According to HSE12s+SOC, Zr3HfCN3 [No. 38] (using the Zr3NbCN3 cell parameters) has a computed E_gap of 0.0 eV.
According to hybrid DFT (HSE06), titanium(III) nitride [No. 63] (using the MoN cell parameters) has a computed E_gap of 0.0 eV. In experiments on unstrained TiN (phase not stated), the band gap is 0 eV (metallic, no gap).
According to hybrid DFT (HSE06), scheelite-type strontium tungsten oxide (+1.6% [110] uniaxial strain) has a computed E_gap of 6.0 eV.
According to GAM, CsTaF3 [Pm-3m] (on the lattice of CsVF3) (remark: doubtful: a missing or small moment may come from starting with too little spin, or none) has a computed E_gap of 0.0 eV.
According to DD-RSH-CAM, RbBeBr3 [No. 36] has a computed E_gap of 7.4 eV.
According to HSE12s, Sc3Ir3Co3Al2In [No. 44] has a computed E_gap of 0.0 eV.
At the DFT (LDA) level, LiGeNO [No. 59] shows a computed E_gap of 2.0 eV.
At the DFT (LDA) level, tetragonal barium metatitanate shows a computed E_gap of 1.8 eV. As measured, it has a band gap of 3.2 eV (tetragonal, approximate).
At the hybrid DFT (HSE06) level, La2GaCoO6 [No. 148] (using the La2InGaO6 cell parameters) shows a computed E_gap of 2.3 eV.
At the DFT-PBEsol level, yavapaiite-type BaGeP2O8 shows a computed E_gap of 4.5 eV.
According to DSH, Ba3Sb2O8 [R-3m] (-2.4% biaxial strain in the (0001) plane) has a computed E_gap of 6.5 eV.
According to DFT (LDA), CsKH2I4 [No. 97] has a computed E_gap of 3.6 eV.